HSE06 on r2SCAN geometries predicts that a Zn atom (bonded to 4 O; to 5 O without the defect; 3.53 Å from the defect) at interstitial H (charge -1; as a hydroxyl; nearest metals Zn at 2.7 Å, In at 2.7 Å, Zn at 2.8 Å, Zn at 3.1 Å and Zn at 3.1 Å) in indium zinc oxide (amorphous, 1 In per 2 Zn) (remark: such values missed their lab check; a learned potential made the glass; it may ionize in a larger cell; metals trap two of the electrons, and in HSE06 such forms are almost never as stable as charge +1; includes a lasting rearrangement of the glass) has a ⁶⁷Zn quadrupolar coupling constant C_Q of -9.9 MHz.
r²SCAN gives a Zn atom (bonded to 4 O; 2.61 Å from the defect) at interstitial H (charge +1; as a hydroxyl; nearest metals Ga at 2.5 Å, Zn at 2.6 Å, Zn at 2.9 Å, Zn at 2.9 Å and Zn at 3.0 Å) in amorphous Ga-Zn oxide (Ga:Zn = 1:5) (remark: such values missed their lab check; a learned potential made the glass) a ⁶⁷Zn quadrupolar coupling constant C_Q of 25.9 MHz and an EFG asymmetry parameter η of 0.81.
r²SCAN predicts that a Zn atom (bonded to 4 O; 2.59 Å from the defect) at interstitial H (charge +1; as a hydroxyl; nearest metals Zn at 2.4 Å, Zn at 2.5 Å, Zn at 2.6 Å, Zn at 3.2 Å and Zn at 3.2 Å) in amorphous Ga-Zn oxide (Ga:Zn = 1:2) (remark: such values missed their lab check; a learned potential made the glass) has a ⁶⁷Zn quadrupolar coupling constant C_Q of 24.3 MHz and an EFG asymmetry parameter η of 0.41.
r²SCAN predicts that a Zn atom (bonded to 4 O at 1.95 to 2.01 Å) (the lower in coupling of 2 such) in gallium zinc oxide (amorphous, 1 Ga per 1 Zn) (quenched sample no. 4, free of defects) (remark: such values missed their lab check; a learned potential made the glass; the sign means little, as η is near 1) has a ⁶⁷Zn quadrupolar coupling constant C_Q of -13.1 MHz and an EFG asymmetry parameter η of 0.98.
LAK on r2SCAN geometries gives a Zn atom (bonded to 4 O; 2.58 Å from the defect) at interstitial H (charge -1; as a hydroxyl; nearest metals Zn at 2.5 Å, Zn at 2.6 Å, Zn at 2.6 Å, Ga at 2.7 Å and In at 2.7 Å) in amorphous oxide with a metal composition of In:Ga:Zn = 2:1:3 (remark: such values missed their lab check; a learned potential made the glass; it may ionize in a larger cell; metals trap two of the electrons, and in HSE06 such forms are almost never as stable as charge +1) a ⁶⁷Zn quadrupolar coupling constant C_Q of 26.7 MHz.
r²SCAN predicts that a Zn atom (bonded to 4 O; 2.48 Å from the defect) at interstitial H (charge +1; as a hydroxyl; nearest metals Zn at 2.3 Å, Zn at 2.5 Å, In at 2.8 Å, In at 2.8 Å and In at 3.0 Å) in amorphous In-Zn oxide (In:Zn = 1:3) (remark: such values missed their lab check; a learned potential made the glass; includes a lasting rearrangement of the glass) has a ⁶⁷Zn quadrupolar coupling constant C_Q of -20.1 MHz and an EFG asymmetry parameter η of 0.75.